{"compound": "lithium copper zirconium selenide Li2Cu2ZrSe4", "space_group": "C2/m", "method": "r2SCAN", "closest Cu–Se contact distance [angstrom]": 2.39, "closest Li–Se contact distance [angstrom]": 2.65, "closest Zr–Se contact distance [angstrom]": 2.70}